compound; symmetry; system; method; result; expt.
AlGa2P3; P3m1, No. 156; -; PBE+D4; V/N 20 Å³ per atom; -
HfNbTi2O8; Pmmm; -1.2% biaxial strain in the (001) plane; MACE-MPA-0 (machine-learned potential); V/N 11 Å³ per atom; -
MnCs4As2Cl12; R-3m, No. 166; uniaxial strain ∥ [1-100]: -0.75%; DFT (PBEsol); magnetic moment 0.3 Bohr magnetons per atom; -
ordered Si0.5Ge0.5; R3m, No. 160; -; r2SCAN meta-GGA; calculated band-gap energy 0.7 eV; Si0.5Ge0.5 (alloy, amorphous): optical gap 1.43 eV (film, hydrogenated a-Si,Ge:H, about 50 at.% Ge, magnetron sputtered, Tauc plot)
SnVSr2S6; P-3m1, No. 164; -; PET-OMat-S (machine-learned potential); V/N 24 Å³ per atom; -
ZrSi5N8; Pm; -; GFN1-xTB (tight binding); "transverse wave speed c_T in a polycrystalline solid 3.933 km s⁻¹; Debye temperature Θ_D from the average sound velocity 574.5 K"; -
Ru3Ir; Pm-3m, No. 221; -; PBE+D3(BJ); calculated band-gap energy 0.0 eV; -
InBNP; P3m1, No. 156; -1.6% equibiaxial strain in (0001); PBE+D3; V/N 14 Å³ per atom; -
HgMg2SeTe2; P3m1; -1.2% biaxial strain in the (0001) plane; PET-OMAD-S+D3(BJ) (machine-learned potential); "ΔE vs. the undeformed cell 1.718 meV/atom; average in-plane stress (σ_xx + σ_yy)/2 (tensile > 0) -0.769 GPa"; -
Zn6As3BrCl2; P31m, No. 157; -; HSE03; calculated band-gap energy 0.0 eV; -
SiGeO4; Cmmm; -; HSE06@PBE; calculated minimum direct band gap 4.800 eV; -
Co3FeLa4Si4; I-42m, No. 121; -; SevenNet-l3i5 (machine-learned potential); ΔH_f -0.7 eV/atom; -